binary-encounter-Bethe (BEB) theory on G0W0 levels//ωB97X-D3(BJ) predicts that gaseous AlMe(NEt2) (name: (diethylamido)(methyl)aluminium) (remark: not checked against measurements) has a total electron-impact ionization cross section Q$_{ion}$(50 eV) of 20.6 Å², a total electron-impact ionization cross section Q$_{ion}$(70 eV) of 21.4 Å², a total electron-impact ionization cross section Q$_{ion}$(100 eV) of 20.4 Å², a total electron-impact ionization cross section Q$_{ion}$(200 eV) of 15.8 Å², a total electron-impact ionization cross section Q$_{ion}$(500 eV) of 9.08 Å² and a total electron-impact ionization cross section Q$_{ion}$(1000 eV) of 5.46 Å².

RPBE//rev-vdW-DF2 predicts that CHCHCCH(ads) → CHCCHC(ads) + H(ads) on the Rh(100) surface (remark: not checked against measurements) has a ΔE of reaction with adsorbates at infinite separation of 0.15 eV.

r2SCAN meta-GGA gives Nb$_\text{Zn}$ in zinc-blende ZnS a shortest Nb–S separation, defect charge +2 of 2.37 Å, a distance of the Nb atom from the lattice site, charge +2 of 0.05 Å, a shortest Nb–S separation, defect charge +1 of 2.41 Å, a distance of the Nb atom from the lattice site, charge +1 of 0.05 Å, a shortest Nb–S separation, defect charge 0 of 2.43 Å and a distance of the Nb atom from the lattice site, charge 0 of 0.27 Å.

r2SCAN+rVV10 predicts that the reaction NiCl2* + TMEDA(g) → NiCl2(TMEDA)* (TMEDA = tetramethylethylenediamine) at the added Ni atom (originally bonded to 3 Ni) on Ni(111) with one atom added on the surface (1.30 nm² cell) (remark: not checked against measurements; a state may be metastable) has an energy of reaction for ligand uptake of -1.97 eV.

r2SCAN molecular dynamics predicts that the recoil ejection of HBr from the surface of initially bare monoclinic HfO2(-111), then modified (added HBr: 6.9 per nm²) (kick along the outward normal to the group HBr as a whole, which has no covalent bonds to the surface and whose Br is outermost, 1.31 nm² cell at 0 K, one trajectory after a recoil of 0.3131 eV) has a F$_{restoring}$ on HBr at t = 61.3 fs of 0.18 eV/Å, a F$_{restoring}$ on HBr at t = 131.8 fs of 0.15 eV/Å and a F$_{restoring}$ on HBr at t = 220.3 fs of 0.08 eV/Å.

HSE06 on r2SCAN geometries predicts that a Zn atom (bonded to 4 O; to 5 O without the defect; 2.49 Å from the defect) at an O vacancy holding one H (charge +1; as H on metal; the missing O was bonded to 2 In, 1 Ga and 1 Zn; nearest metals Ga at 1.7 Å, In at 2.2 Å, In at 2.5 Å, Zn at 2.5 Å and Ga at 3.2 Å) in amorphous mixed oxide of indium, gallium and zinc in the atomic proportions 2:1:3 (remark: such values missed their lab check; a learned potential made the glass) has a ⁶⁷Zn NMR quadrupolar coupling parameter C_Q of 23.1 MHz.

rev-vdW-DF2 on r2SCAN+rVV10 geometries gives the reaction Ta-N + HCl → Ta-Cl + H-N of one molecule with one Ta-N bond in Ta$_{3}$N$_{5}$ glass (at one 1.97 Å bond picked for a low transition state, with the attacked Ta bonded to 5 N, and the leaving N to 3 Ta at angles of 100° and 135° to the bond) (remark: the same calculation in r2SCAN+rVV10 missed its lab check on reaction energies; a learned potential made the glass; other bonds change too; the search is unsure in glasses with a metal; the molecule falls apart with no barrier; the attacked bond doesn't fully break) a reaction energy relative to the gas-phase molecule and the pristine glass (negative = exothermic) of 0.08 eV.

RPBE//r2SCAN+rVV10 gives the etch step CH2F2(g) → CH2F (on 1 Ge) + F (on 1 Si) (CH2F2 breaking its C-F bond) on Si$_{0.5}$Ge$_{0.5}$(100)-p(2×2) buckled-dimer surface, no adsorbates (1.22 nm² cell) (remark: not checked against measurements; one random arrangement of the alloy) an activation barrier relative to the adsorbed reactants of 0.51 eV, a relative TS energy (separated reactants = 0) of 0.70 eV, a reverse barrier of 2.51 eV and an effective barrier (largest energy rise from an earlier to a later state along the pathway) of 0.70 eV.

PBE0-D3(BJ)/SMD//B3LYP-D4 predicts that the aqueous cleavage of the Si-H bond of Si-H at a corner of a ten-atom cage cut from silicon and capped with H, as on a (111) face (a cluster model of silicon) by F⁻ with NH4⁺ (3 further explicit waters, etchant at 1 mol/L, its parts already together, associative path) (remark: this method missed its lab check) has a ΔG‡(25 °C, largest rise from reactants or any earlier minimum) of 125.7 kJ mol⁻¹ and a log10 of the Eyring rate constant per bond (s⁻¹) at 25 °C and 1 M preassociated etchant of -9.2.

r2SCAN+rVV10 gives the reaction W-O + H2S → W-SH + H-O of one molecule with one W-O bond in amorphous WO3 (at one 1.7 Å bond picked for a low product, with the attacked W bonded to 4 O, and the leaving O to 1 W) (remark: a learned potential made the glass; its cells are open ones, with large voids; the attacked bond doesn't fully break) a ΔZPE‡ relative to the separated gas molecule and glass host of -0.01 eV and a zero-point vibrational energy correction to the reaction energy (isolated molecule and bare glass as reactants) of 0.09 eV.

LAK ΔSCF on r2SCAN geometries predicts that an O atom (bonded to 3 Hf at 2.02 to 2.13 Å; 2.7 Å from the defect's centre; 4.5 Å into the monoclinic HfO2(010) from the electrode's outer plane) at interstitial C (2.1 Å into the monoclinic HfO2(010) from the electrode's outer plane) in a stack of monoclinic HfO2(010) between TiN(001) electrodes (remark: atoms' shifts narrowly missed their lab check; one small model of the interface; the stack has a lower, rebuilt form; includes a wider rearrangement of the stack; atoms move off their sites) has a change in the same atom's O 1s binding energy on introducing the defect of -1.23 eV.

rev-vdW-DF2 gives the sublimation 1/2 Mg2(thd)2(dmamp)2(s) → MgC17H33NO3(g) (molecular crystal, space group P-1, 1 formula unit per primitive cell) (remark: this method missed its lab check on differences between like compounds; probably too high, as the crystal has no thermal expansion or disorder; a very soft mode may overstate the entropy and pressure) a sublimation entropy ΔS$_{sub}$ at 298 K and 1 bar of 266 J/(mol K).